Computed values

HSE06 run on In2Ga2Al2P3Sb2As (P1) finished: calculated VBM–CBM gap = 0.5 eV
SOGGA run on Fe6NiGaN2 (Fm-3m) finished: N(E) within ~0.4 eV of E_F = 1.109 states/eV per atom
r2SCAN run on Sr3RuC4 (C2/m) finished: minimum distance between any two atoms = 1.289 angstrom
r2SCAN run on SnGe12Si (R3m), neutral Ge vacancy (site 7 of 12), 42-atom cell, from the pure elements (remark: doubtful) finished: formation energy = 2.8 eV
PBEsol+D3(BJ) run on SrTe₃ (P-42₁m, no. 113), (100) slab, 3.9 Å film finished: CBM depth below vacuum = 4.0 eV
HSE06 run on O₅VY₂ (C2/c, no. 15) finished: calculated largest E_g near the Fermi energy = 2.775 eV, calculated HOMO-LUMO gap = 2.775 eV, maximum atom-resolved spin moment = 0.769 μ_B
HSE06 run on O₅SnTe (C2/c, no. 15) finished: mean atomic volume = 16 Å³ per atom
SCAN+rVV10 run on Ni₅Pt₆Si (C2/m, no. 12) (remark: doubtful) finished: N(E) within ~0.4 eV of E_F = 0.528 states/eV per atom
PET-OMat-S (machine-learned potential) run on S₅TeZn₆ (R3, no. 146), point defect Se_S (site 3 of 3), 1 in 20 finished: substitutional energy = 0.2 eV
PBEsol+DMFT run on F₆InMoZn (P312, no. 149), point defect Hᵢ⁰, 27-atom cell finished: largest persistent d-electron local moment in the paramagnet = 2.874 μ_B, largest instantaneous d-shell magnetic moment = 2.972 μ_B
r2SCAN run on IrPZr (P31m, no. 157), point defect Ni_Ir, 1 in 9 finished: substitutional energy = 0.1 eV
HSEsol run on CdGe₂O₅ (P-1, no. 2), (010) slab, 9.9 Å film finished: calculated smallest direct gap = 3.295 eV